gas-phase dissociative electron attachment e⁻ + ScEtCl2 → ScCl2 + C2H5⁻ by PBE0-D3(BJ)//ωB97X-D3(BJ) (remark: not checked against measurements) => thermochemical threshold energy at 0 K 3.28 eV
gas-phase dissociative electron attachment e⁻ + MoCpH(CO)3 → MoH(CO)3 + Cp⁻ by r2SCAN-D4//ωB97X-D3(BJ) (remark: not checked against measurements) => thermochemical threshold energy at 0 K 3.07 eV
the gas-phase ion-pair formation e⁻ + TaCl5(PMe3) → TaCl5⁻ + PMe3⁺ + e⁻ by B2GP-PLYP-D3(BJ)//ωB97X-D3(BJ) (remark: not checked against measurements) => thermochemical threshold energy at 0 K 6.81 eV
the gas-phase dissociative ionization e⁻ + SiHEt → SiH⁺ + C2H5 + 2 e⁻ by r2SCAN-D4//ωB97X-D3(BJ) (remark: not checked against measurements) => thermochemical threshold energy at 0 K 10.94 eV
gas-phase dissociative electron attachment e⁻ + 4-FC6H4NH2 → C6H5FN⁻ (SMILES [NH]c1ccc(F)cc1) + H, parent molecule: 4-fluoroaniline by PBE0-D3(BJ)//ωB97X-D3(BJ) (remark: not checked against measurements) => thermochemical threshold energy at 0 K 2.21 eV
the gas-phase dissociative electron attachment e⁻ + MoPhF5 → MoPhF4⁻ + F by ωB97M-V//ωB97X-D3(BJ) (remark: not checked against measurements) => thermochemical threshold energy at 0 K -0.06 eV
gas-phase dissociative ionization e⁻ + BMe3(NMe3) → BMe2(NMe3) + CH3⁺ + 2 e⁻ by B2GP-PLYP-D3(BJ)//ωB97X-D3(BJ) (remark: not checked against measurements) => thermochemical threshold energy at 0 K 13.73 eV
gas-phase DEA channel FeF(CO) + e⁻ → FeF⁻ + CO by ωB97M-V//ωB97X-D3(BJ) (remark: not checked against measurements) => thermochemical threshold energy at 0 K -0.32 eV
the gas-phase dissociative ionization e⁻ + SiCpH2 → SiCpH + H⁺ + 2 e⁻ by CCSD(T)//ωB97X-D3(BJ) (remark: not checked against measurements) => thermochemical threshold energy at 0 K 15.82 eV
gas-phase dissociative electron attachment e⁻ + MoCp2(OMe)2 → MoCp2(OMe)⁻ + OCH3 by r2SCAN-D4//ωB97X-D3(BJ) (remark: not checked against measurements) => thermochemical threshold energy at 0 K 1.58 eV
gas-phase dissociative ionization e⁻ + AcOEt → OEt⁺ (rearranged) + CH3CO + 2 e⁻, parent molecule: ethyl acetate by PBE0-D3(BJ)//ωB97X-D3(BJ) => thermochemical threshold energy at 0 K 10.47 eV
gas-phase ion-pair formation e⁻ + MoMe2 → MoMe⁺ + CH3⁻ + e⁻ by B2GP-PLYP-D3(BJ)//ωB97X-D3(BJ) (remark: not checked against measurements) => thermochemical threshold energy at 0 K 9.62 eV
gas-phase dissociative electron attachment e⁻ + InMe2F → InMe2⁻ + F by r2SCAN-D4//ωB97X-D3(BJ) (remark: not checked against measurements) => thermochemical threshold energy at 0 K 4.00 eV
gas-phase dissociative ionization e⁻ + SMe → CH3⁺ + S + 2 e⁻, parent molecule: methanethiyl radical by PBE0-D3(BJ)//ωB97X-D3(BJ) (remark: not checked against measurements) => thermochemical threshold energy at 0 K 13.16 eV
gas-phase dissociative electron attachment e⁻ + n-C5H12 → nBu + CH3⁻, parent molecule: pentane by B2GP-PLYP-D3(BJ)//ωB97X-D3(BJ) (remark: not checked against measurements) => thermochemical threshold energy at 0 K 3.72 eV
gas-phase ion-pair formation e⁻ + SnMe3(SiMe3) → SnMe3⁻ + SiMe3⁺ + e⁻ by PBE0-D3(BJ)//ωB97X-D3(BJ) (remark: not checked against measurements) => thermochemical threshold energy at 0 K 7.63 eV
gas-phase electron–Si(SiH3)F3 collision process yielding the Si(SiH3)F2⁺ fragment ion, a neutral F atom and 2 free electrons by r2SCAN-D4//ωB97X-D3(BJ) (remark: not checked against measurements) => thermochemical threshold energy at 0 K 14.31 eV
the gas-phase ion-pair formation e⁻ + RuOI2 → RuI2⁺ + O⁻ + e⁻ by r2SCAN-D4//ωB97X-D3(BJ) (remark: not checked against measurements; a ground state's spin is unsure) => thermochemical threshold energy at 0 K 11.78 eV
gas-phase dissociative ionization e⁻ + SnMe3(vinyl) → SnMe3 + C2H3⁺ + 2 e⁻ by CCSD(T)//ωB97X-D3(BJ) (remark: not checked against measurements) => thermochemical threshold energy at 0 K 11.99 eV
the gas-phase dissociative electron attachment e⁻ + Pd(OH) → Pd + OH⁻ by r2SCAN-D4//ωB97X-D3(BJ) (remark: not checked against measurements) => thermochemical threshold energy at 0 K 1.00 eV
gas-phase dissociative electron attachment e⁻ + BMe2(OMe) → BMe2⁻ + OCH3 by r2SCAN-D4//ωB97X-D3(BJ) (remark: not checked against measurements) => thermochemical threshold energy at 0 K 5.63 eV
the gas-phase dissociative electron attachment e⁻ + GaBrI → GaBr + I⁻ by B2GP-PLYP-D3(BJ)//ωB97X-D3(BJ) (remark: not checked against measurements) => thermochemical threshold energy at 0 K -1.91 eV
AsH3-loss channel in gas-phase electron ionization of GaH3(AsH3) yielding 2 electrons and GaH3⁺ as loosely associated fragments by CCSD(T)//ωB97X-D3(BJ) (remark: not checked against measurements) => thermochemical threshold energy at 0 K 10.64 eV
gas-phase ion-pair formation e⁻ + SiF(NMe2)3 → Si(NMe2)3⁺ + F⁻ + e⁻ by B2GP-PLYP-D3(BJ)//ωB97X-D3(BJ) (remark: not checked against measurements) => thermochemical threshold energy at 0 K 8.41 eV